DFT results

a dielectric-dependent hybrid with spin–orbit coupling gives the PbZr$_x$Hf$_{1-x}$O$_3$ (x = 0.5)/BaSnO$_3$ interface grown on BaSnO$_3$(001) a VBO (first layer relative to the second layer) of 1.18 eV, a theoretical band gap of the first layer of 3.43 eV and a theoretical band gap of the second layer of 3.03 eV.
r2SCAN meta-GGA gives AlIn$_3$N$_4$ (Cm, #8) a shear modulus of 68 GPa and an elastic modulus of 177 GPa.
r2SCAN+rVV10 predicts that Fe(100) (Im$\bar{3}$m) with a LaTe(100) (Fm$\bar{3}$m) overlayer has a work of interfacial separation of 1.46 J/m^2, a shortest nearest-neighbour distance across the interface of 2.41 Å and a contact potential difference of -0.914 eV.
r2SCAN+rVV10 gives Al(111) (Fm$\bar{3}$m) with an YNi$_2$(111) (Fd$\bar{3}$m) overlayer, coincidence cell 2 a work of interfacial separation of 2.90 J/m^2, a shortest nearest-neighbour distance across the interface of 2.49 Å and a contact potential difference of -0.348 eV.
r2SCAN+rVV10 with HSE06 band edges predicts that monolayer CdBr$_2$ stacked on monolayer BiITe (remark: this method failed a lab check: barrier for holes) has a VBO (bottom layer relative to the top layer) of 2.11 eV.
r2SCAN meta-GGA predicts that Mo$_5$Nb$_3$ (P4/mmm, #123) (partner: Ru(0001)) has an adhesion work on the Ru(0001) surface (r2SCAN meta-GGA) of 4.50 J/m^2 and a ratio of work of adhesion to work of cohesion for the interface with Ru(0001) (DFT-r2SCAN) of 0.80.
r2SCAN meta-GGA predicts that NiMgSi$_2$ (P2$_1$/m, #11) has an adhesion work on the Mg(0001) surface (r2SCAN meta-GGA) of 1.42 J/m^2, an interfacial energy with Mg(0001) (r2SCAN) of 0.33 J/m^2 and a ratio of work of adhesion to work of cohesion for the interface with Mg(0001) (DFT-r2SCAN) of 1.159.
r2SCAN+rVV10 gives Zr$_2$N$_2$S(0001) (P6$_3$/mmc) with a TiSe$_2$(0001) (P$\bar{3}$m1) overlayer (remark: this method failed a lab check: work of separation) a work of interfacial separation of 0.635 J/m^2.